First-principles data

When an isolated MgO(110) slab of 10 cation planes built from the B1 (Fm-3m) phase (2×2 surface unit cell, area 50 Å², NH₃ adsorbed on both sides, 2 on each) is calculated with r²SCAN+rVV10 (remark: not checked against measurements), the effective coordination number (ECoN) of cation layer 1, counted from the surface (average of the two surfaces) is 4.7, the effective coordination number (ECoN) of cation layer 2, counted from the surface (average of the two surfaces) is 5.9, the effective coordination number (ECoN) of cation layer 3, counted from the surface (average of the two surfaces) is 6.0, the effective coordination number (ECoN) of cation layer 4, counted from the surface (average of the two surfaces) is 6.0 and the effective coordination number (ECoN) of cation layer 5, counted from the surface (average of the two surfaces) is 6.0. When one Cl2 molecule in amorphous SiO2 of low density (at one cell's bottleneck, in a ring of 8 Si and 8 O atoms, centred 2.86 Å from the nearest atom of the undisturbed glass, closest contact Cl to O 2.93 Å) is calculated with transition-state theory on r²SCAN+rVV10 (remark: not checked against measurements; the glass is a bond-switching model; uncertain by an order of magnitude or more; a real film may be far more permeable), the base-10 logarithm of the gas permeability of that cell in mol/(m·s·Pa) at 200 °C in the dilute limit is -13.8, the base-10 logarithm of the gas permeability of that cell in mol/(m·s·Pa) at 400 °C in the dilute limit is -14.1 and the base-10 logarithm of the gas permeability of that cell in mol/(m·s·Pa) at 900 °C in the dilute limit is -14.3. We ran r²SCAN+rVV10 on one N2 molecule in BPSG with an atomic ratio B:P:Si = 3:2:14 (modeled as Si₂₈B₆P₄O₇₅) (at one cell's bottleneck, in a ring of 5 Si, 1 B, 1 P and 7 O atoms, centred 2.26 Å from the nearest atom of the undisturbed glass, closest contact N to B 2.54 Å) (remark: not checked against measurements; the glass is a bond-switching model) and found that its permeation activation energy E_P (maximum along the most favorable pathway through the glass, measured from the free gas) is 0.68 eV, its migration barrier from the lowest-energy site to the highest saddle point on the most favorable path through the glass is 0.93 eV and its zero-point energy correction to the permeation barrier is 0.05 eV. We ran r²SCAN+rVV10 on a surface Si atom (bonded to 3 Ge, and to Cl of the adsorbate; 0.5 Å below the adsorbate-free surface's top heavy atom) beside reacted HCl (split into Cl (on Si) and H (on Ge)) on bare Si0.5Ge0.5(100), with buckled dimers (p(2×2)) (coverage 0.82 per nm²) (remark: one random arrangement of the alloy; other products may be lower) and found that its shortest Si–Ge bond length is 2.39 Å, its maximum Si–Ge bond length is 2.45 Å and its length of the Si-Cl bond to the adsorbed species is 2.08 Å. When a substitutional Si impurity at a lattice site 1.8 Å beneath the (100) surface of Cu is calculated with BEEF-vdW on rescaled rev-vdW-DF2 geometries (remark: the same calculation in rev-vdW-DF2 missed its lab check on pure metals), the Si-for-Cu substitution energy vs. solid silicon and copper is -0.06 eV and the segregation energy E_seg with respect to the same type of site at a depth of 5.4 Å (negative if this site is favoured) is 0.14 eV. When one He atom in a-InGaZnO₄ (lowest-energy site in one cell, centered 1.35 Å from the nearest atom of the pristine glass, shortest contact He–O 2.55 Å) is calculated with r²SCAN+rVV10 (remark: not checked against measurements; a learned potential made the glass; bonds of the glass change), the solution energy E_sol (gas-phase reference, negative = bound) is 0.24 eV and the ZPE term in the dissolution energy is 0.05 eV. When an O atom (bonded to 1 In and 2 Zn; 3.26 Å from the defect) at an O vacancy holding two H (charge +2; as one H on metal and a hydroxyl; the missing O was bonded to 1 In, 1 Ga and 2 Zn; nearest metals Zn at 1.8 Å, Zn at 2.0 Å, Ga at 2.2 Å, In at 2.9 Å and Zn at 3.3 Å) in amorphous In-Ga-Zn-O (In:Ga:Zn = 2:1:2) is calculated with r2SCAN (remark: not checked against measurements; a learned potential made the glass; without the cell's charged background, about 0.2 eV higher per unit of positive charge; with the core hole its sign may differ), the initial-state O 1s binding energy relative to the average for oxygen in the defect-free film is 0.03 eV and the initial-state O 1s core-level shift (CLS) from the same atom's binding energy in the pristine structure is 0.16 eV. We ran optB88-vdW//r²SCAN+rVV10 on bis(ethylcyclopentadienyl)ruthenium adsorbed on a full inhibitor layer of butanethiol (bound by BuSH → C4H9S* + ½ H2; 6.1 per nm²), less one molecule per cell, on bare Co(0001) (1.47 nm² cell) (remark: not checked against measurements) and found that its molecular ΔE_ads (negative for binding) is -0.75 eV.